Computed values

[r²SCAN] Ni3Ti5(110) surface (P4/mmm, #123), t_film = 8.4 Å: electronic density of states near the Fermi level (within about 0.2 eV) = 1.003 states/eV per atom
[PBEsol] Co2Sc7S2(010) surface (Imm2, #44), t_film = 13.5 Å: electronic density of states near the Fermi level (within about 0.2 eV) = 0.970 states/eV per atom
[HSE06] AgZr4Hf(110) surface (P4/mmm, #123), t_film = 6.6 Å: electronic density of states near the Fermi level (within about 0.2 eV) = 1.071 states/eV per atom
[PBEsol] Ru2BaAs2, (101)-oriented slab, ~8 Å thick, indexed on the ordered crystal's axes, outermost As replaced by Sb: electronic density of states near the Fermi level (within about 0.2 eV) = 1.005 states/eV per atom
[SOGGA] AuIr2La3Mg3 (P-62m, #189): electronic density of states near the Fermi level (within about 0.2 eV) = 0.699 states/eV per atom
[vdW-DF3-opt2] YGa3 (R-3m), (10-11) surface, 10.4 Å film: electronic density of states near the Fermi level (within about 0.2 eV) = 0.426 states/eV per atom
[vdW-DF2] NiZnLaGe2 (I-4m2, #119): electronic density of states near the Fermi level (within about 0.2 eV) = 0.307 states/eV per atom
[HSE06] Al3Rh2Ti(110) surface (P4/mmm, #123), t_film = 4.2 Å: electronic density of states near the Fermi level (within about 0.2 eV) = 0.528 states/eV per atom
[r²SCAN] W4Ta2Ti(001) surface (C2/m, #12), t_film = 14.2 Å: electronic density of states near the Fermi level (within about 0.2 eV) = 0.723 states/eV per atom
[HSE06] TiZrAs2Te2(100) surface (Imm2, #44), t_film = 5.4 Å: electronic density of states near the Fermi level (within about 0.2 eV) = 0.390 states/eV per atom
[WC] CuSc3Mg2 (P4/mmm, #123): electronic density of states near the Fermi level (within about 0.2 eV) = 1.030 states/eV per atom
[GAM] Ag6CaSr2, (10-10)-oriented slab, thickness ≈ 7 Å, indexed as {11-20} in the underlying hexagonal cell (remark: doubtful): electronic density of states near the Fermi level (within about 0.2 eV) = 0.406 states/eV per atom
[r²SCAN] Pd2NiTe2 (Ibam), (010) surface, 5.6 Å film: electronic density of states near the Fermi level (within about 0.2 eV) = 0.575 states/eV per atom
[r²SCAN] La2PdAl6 (P-3m1), (10-10) surface, 10.5 Å film: electronic density of states near the Fermi level (within about 0.2 eV) = 0.436 states/eV per atom
[HSE06] Hf5Mn4Ru (P4/mmm), (110) surface, 4.4 Å film: electronic density of states near the Fermi level (within about 0.2 eV) = 0.599 states/eV per atom, spin polarization near EF = -17.51 %, largest on-site spin moment = 3.923 μ_B
[SCAN+rVV10] SnInAu(110) surface (F-43m, #216), t_film = 7.0 Å: electronic density of states near the Fermi level (within about 0.2 eV) = 0.588 states/eV per atom
[HSE06] Mo3Ta2(0001) surface (R-3m, #166), t_film = 4.6 Å: electronic density of states near the Fermi level (within about 0.2 eV) = 0.780 states/eV per atom
[HSE06] Al6CuRu3 (Amm2, #38): electronic density of states near the Fermi level (within about 0.2 eV) = 0.253 states/eV per atom
[r²SCAN] CaNi2Ga2 (P4/nmm), (100) surface, 6.2 Å film: electronic density of states near the Fermi level (within about 0.2 eV) = 0.482 states/eV per atom
[PBEsol] NiPt2Mg8(110) surface (C2/m, #12), t_film = 8.5 Å: electronic density of states near the Fermi level (within about 0.2 eV) = 0.430 states/eV per atom
[PBEsol] GaCu4Y5 (P4/mmm, #123): electronic density of states near the Fermi level (within about 0.2 eV) = 0.609 states/eV per atom, polycrystalline shear modulus in the Voigt-Reuss-Hill approximation = 37.86 GPa, Hill-averaged Young's modulus = 97.54 GPa, C11 = 119.4 GPa, C12 = 54.63 GPa, C13 = 56.32 GPa
[r²SCAN] Pd2Au6Al, (100) film, about 14 Å thick (on the ordered crystal's own axes), with Pt for the outermost Au: electronic density of states near the Fermi level (within about 0.2 eV) = 0.374 states/eV per atom
[r²SCAN] Sc3SiTe2(010) surface (C2/m, #12), t_film = 6.0 Å: electronic density of states near the Fermi level (within about 0.2 eV) = 0.544 states/eV per atom
[r2SCAN+SOC] IrGe4(001) surface (Ccce, #68), t_film = 11.4 Å: electronic density of states near the Fermi level (within about 0.2 eV) = 0.409 states/eV per atom